{"formula": "W(110) (clean surface)", "case": "Mo(CO)6 adsorbed on a full inhibitor layer of trimethoxy(phenyl)silane (bound by SiPh(OMe)3 → SiC9H13O3* + ½ H2; 1.3 per nm²), less one molecule per cell,, 10 Pa gas pressure, 1.48 nm² cell", "xc": "transition-state theory on rev-vdW-DF2//r2SCAN+rVV10", "remark": "not checked against measurements; the adsorbed molecule has taken so much charge that it has all but reacted; with estimated vibrations", "common logarithm of the fraction of sites occupied by the intact molecule at equilibrium at 250 °C, disregarding reactions": 0.0}
{"formula": "Mo(110) (clean surface)", "case": "(tert-butylimido)tris(dimethylamido)tantalum adsorbed on a full inhibitor layer of aniline (bound by aniline → C6H6N* + ½ H2; 2.6 per nm²), less one molecule per cell,, 10 Pa gas pressure, 1.54 nm² cell", "xc": "transition-state theory on r2SCAN+rVV10", "remark": "not checked against measurements; its electronic state is in doubt; with estimated vibrations", "common logarithm of the fraction of sites occupied by the intact molecule at equilibrium at 250 °C, disregarding reactions": -5.6}
{"formula": "bare Ru(0001)", "case": "HfCl4 adsorbed on a full inhibitor layer of octylphosphonic acid (bound by OctPO3H2 → PC8H18O3* + ½ H2; 5.7 per nm²), less one molecule per cell,, 1.57 nm² cell, gas at 10 Pa", "xc": "transition-state theory on r2SCAN+rVV10", "remark": "not checked against measurements; the adsorbed precursor has a lower state, perhaps behind a barrier; the reference layer relaxed to a lower form; with estimated vibrations", "common logarithm of the fraction of sites occupied by the intact molecule at equilibrium at 250 °C, disregarding reactions": -7.4}
{"formula": "a-Si3N4 surface bearing 4.3 NH2 groups and 4.3 NH groups per nm²", "case": "bis(acetylacetonato)dicarbonylruthenium adsorbed, 10 Pa gas pressure, 2.33 nm² cell", "xc": "transition-state theory on optB88-vdW//r2SCAN+rVV10", "remark": "not checked against measurements; one patch of a glass that a learned potential made; the slab has a lower form", "common logarithm of the fraction of sites occupied by the intact molecule at equilibrium at 250 °C, disregarding reactions": -4.8}
{"formula": "clean (100)-oriented TiN surface", "case": "Mo(CO)6 adsorbed on a full inhibitor layer of butyltrihydroxysilane (bound by Si(nBu)(OH)3 → SiC4H11O3* + ½ H2; 5.6 per nm²), 10 Pa gas pressure, 1.78 nm² cell", "xc": "transition-state theory on r2SCAN+rVV10", "remark": "not checked against measurements; with estimated vibrations", "common logarithm of the fraction of sites occupied by the intact molecule at equilibrium at 250 °C, disregarding reactions": -10.3}
{"formula": "OH-terminated amorphous SiO2 (4.1 OH nm⁻²)", "case": "MoO2Cl2 adsorbed on a full inhibitor layer of phenylphosphonic acid (bound by PhPO3H2 + OH* → PC6H6O3* + H2O; 3.4 per nm²), 10 Pa gas pressure, 1.45 nm² cell", "xc": "transition-state theory on HSE06-D3(BJ)//r2SCAN+rVV10", "remark": "not checked against measurements; one patch of a glass that a learned potential made; the slab has a lower form; with estimated vibrations", "common logarithm of the fraction of sites occupied by the intact molecule at equilibrium at 400 °C, disregarding reactions": -5.3}
{"formula": "Cu(111) (clean surface)", "case": "tricarbonyl(trimethylenemethane)ruthenium adsorbed on a full inhibitor layer of butanoic acid (bound by nPrCOOH → C4H7O2* + ½ H2; 6.1 per nm²), less one molecule per cell,, 10 Pa gas pressure, 1.48 nm² cell", "xc": "transition-state theory on r2SCAN+rVV10", "remark": "not checked against measurements; with estimated vibrations", "common logarithm of the fraction of sites occupied by the intact molecule at equilibrium at 250 °C, disregarding reactions": -9.7}
{"formula": "amorphous HfO2 with 6.7 × 10¹⁴ F atoms/cm²", "case": "HfCl4 adsorbed, 10 Pa gas pressure, 1.19 nm² cell", "xc": "transition-state theory on HSE06-D3(BJ)//r2SCAN+rVV10", "remark": "not checked against measurements; includes a rearrangement of the surface; one patch of a glass that a learned potential made; the slab has a lower form", "common logarithm of the fraction of sites occupied by the intact molecule at equilibrium at 250 °C, disregarding reactions": 0.0}
{"formula": "a-WO3 with 4.1 OH/nm² (W native oxide model)", "case": "MoO2Cl2 adsorbed on a full inhibitor layer of trimethoxy(propyl)silane (bound by Si(nPr)(OMe)3 + H* → SiC5H13O2* + CH4O; 2.0 per nm²), less one molecule per cell,, 10 Pa gas pressure, 1.46 nm² cell", "xc": "transition-state theory on r2SCAN+rVV10", "remark": "not checked against measurements; one patch of a glass that a learned potential made; with estimated vibrations", "common logarithm of the fraction of sites occupied by the intact molecule at equilibrium at 400 °C, disregarding reactions": -7.3}
{"formula": "Ge(100)-(2×1), with one H on each dimer atom", "case": "Si2H6 adsorbed, 1.28 nm² cell, gas at 10 Pa", "xc": "transition-state theory on ωB97M-V//r2SCAN+rVV10", "remark": "not checked against measurements", "common logarithm of the fraction of sites occupied by the intact molecule at equilibrium at 250 °C, disregarding reactions": -7.2}
{"formula": "AlN(0001), with NH2 on three in four of the top Al atoms and NH3 on the rest, carrying the product of RuCpEt(CO)2 → Ru(C5H5)Et(CO)* + CO", "case": "H2 adsorbed, 1.00 nm² cell, gas at 10 Pa", "xc": "transition-state theory on optB88-vdW//r2SCAN+rVV10", "remark": "not checked against measurements; the polar slab has an unscreened field; the precursor's own reaction is doubtful", "common logarithm of the fraction of sites occupied by the intact molecule at equilibrium at 250 °C, disregarding reactions": -6.7}
{"formula": "bare W-terminated WC(0001)", "case": "MoO2Cl2 adsorbed on a full inhibitor layer of aniline (bound by aniline → C6H6N* + ½ H2; 3.4 per nm²), less one molecule per cell,, 10 Pa gas pressure, 0.88 nm² cell", "xc": "transition-state theory on optB88-vdW//r2SCAN+rVV10", "remark": "not checked against measurements; the layer has a lower form; with estimated vibrations", "common logarithm of the fraction of sites occupied by the intact molecule at equilibrium at 400 °C, disregarding reactions": 0.0}
{"formula": "Co(0001) (clean surface)", "case": "tris(acetylacetonato)ruthenium adsorbed, 10 Pa gas pressure, 1.47 nm² cell", "xc": "transition-state theory on r2SCAN+rVV10", "remark": "crowded by its periodic images; the adsorbed molecule has a nearly broken bond", "common logarithm of the fraction of sites occupied by the intact molecule at equilibrium at 250 °C, disregarding reactions": 0.0}